DFT results

DFT-r2SCAN gives tetragonal Pd1 Pt12 V3 (P4/mmm) an electronic DOS at the Fermi energy of 1.00 per eV per atom.
DFT-r2SCAN gives tetragonal Co1 Ga8 Ho2 (P4/mmm) an electronic DOS at the Fermi energy of 0.32 per eV per atom.
DFT-r2SCAN predicts that Nb5Co (Cmmm) has an electronic DOS at the Fermi energy of 0.89 per eV per atom.
DFT-r2SCAN predicts that orthorhombic Ir1 Mg8 Zn2 (Imm2) has an electronic DOS at the Fermi energy of 0.34 per eV per atom.
DFT-r2SCAN gives orthorhombic As1 Ca2 Pd8 (Amm2) an electronic DOS at the Fermi energy of 0.50 per eV per atom.
DFT-r2SCAN gives PrZnGa (P63/mmc) an electronic DOS at the Fermi energy of 0.38 per eV per atom.
DFT-r2SCAN predicts that trigonal Ba3 Nb1 O9 Sc2 (P3̄m1) has an electronic DOS at the Fermi energy of 0.29 per eV per atom.
DFT-r2SCAN predicts that rhombohedral Ba4 O12 Re2 Rh1 (R3m) has an electronic DOS at the Fermi energy of 0.26 per eV per atom.
DFT-r2SCAN predicts that trigonal Ag3 Ga7 Mg1 (P3m1) has an electronic DOS at the Fermi energy of 0.34 per eV per atom.
DFT-r2SCAN gives orthorhombic Ru5 V3 (Pbam) an electronic DOS at the Fermi energy of 0.37 per eV per atom.
DFT-r2SCAN gives MgAg2Zn9 (R-3m) an electronic DOS at the Fermi energy of 0.18 per eV per atom.
DFT-r2SCAN gives orthorhombic Al2 Pd1 Zr1 (Pnma) an electronic DOS at the Fermi energy of 0.16 per eV per atom.
DFT-r2SCAN gives tetragonal Al1 As3 Pt7 Sr2 (I4̄m2) an electronic DOS at the Fermi energy of 0.33 per eV per atom.
r²SCAN+rVV10 gives rhombohedral P1 Sc2 Te2 (R3̄m) an electronic DOS at the Fermi energy of 0.47 per eV per atom.
DFT-r2SCAN gives cubic Co6 Pd1 Y12 (Im3̄) an electronic DOS at the Fermi energy of 0.80 per eV per atom.
DFT-r2SCAN gives MgAg2Zn (Fm-3m) an electronic DOS at the Fermi energy of 0.25 per eV per atom.
DFT-r2SCAN predicts that Mg2Ir2Al (Immm) has an electronic DOS at the Fermi energy of 0.34 per eV per atom.
DFT-r2SCAN gives orthorhombic Pt1 Si1 Yb1 (Pnma) an electronic DOS at the Fermi energy of 0.94 per eV per atom.
DFT-r2SCAN gives Sr5In2Al3Sn (P-6m2) an electronic DOS at the Fermi energy of 0.39 per eV per atom.
r²SCAN+rVV10 predicts that monoclinic Mn2 Na2 Te6 V1 (C2/m) has an electronic DOS at the Fermi energy of 0.41 per eV per atom.
DFT-r2SCAN predicts that rhombohedral C5 Hf8 (R3̄m) has an electronic DOS at the Fermi energy of 0.30 per eV per atom.
DFT-r2SCAN predicts that hexagonal Lu5 Tl3 (P6₃/mcm) has an electronic DOS at the Fermi energy of 0.98 per eV per atom.
r²SCAN+rVV10 predicts that tetragonal Ge1 Te5 Tl2 (P4/mbm) has an electronic DOS at the Fermi energy of 0.029 per eV per atom.
DFT-r2SCAN predicts that tetragonal Ce1 Fe1 Rh1 Si2 (I4̄m2) has an electronic DOS at the Fermi energy of 0.67 per eV per atom.